Computed values

- triclinic copper(I) selenide (Cu2Se) (P-1): r2SCAN net magnetic moment μ 0.00 Bohr magnetons per atom
- calcite CaCO3 (R-3c): r2SCAN+rVV10 net magnetic moment μ 0.00 Bohr magnetons per atom
- monoclinic GeTa2O6 (C2/c): r2SCAN+rVV10 net magnetic moment μ 0.00 Bohr magnetons per atom
- rhombohedral CsB4O6 (R-3c): r2SCAN net magnetic moment μ 0.00 Bohr magnetons per atom
- Hf3C2As2 (P-3m1): r2SCAN net magnetic moment μ 0.00 Bohr magnetons per atom
- Li3Pr3W2O12 (Ia-3d): r2SCAN (remark: 4f moments left out) net magnetic moment μ 0.00 Bohr magnetons per atom
- MgBeSnO4 (Pnma): HSE06 net magnetic moment μ 0.00 Bohr magnetons per atom
- Ca2GaSi3 (Imm2): r2SCAN net magnetic moment μ 0.00 Bohr magnetons per atom
- cubic NaLa3GeTe3 (I4132): r2SCAN+rVV10 net magnetic moment μ 0.00 Bohr magnetons per atom
- cubic Li3La3Te2O12 (Ia-3d): HSE06 net magnetic moment μ 0.00 Bohr magnetons per atom
- rhombohedral Li3CuF6 (R-3): r2SCAN+U (remark: the magnetic order is undecided) net magnetic moment μ 0.00 Bohr magnetons per atom
- monoclinic TaNi4IrCuTe2 (C2/m): r2SCAN net magnetic moment μ 0.00 Bohr magnetons per atom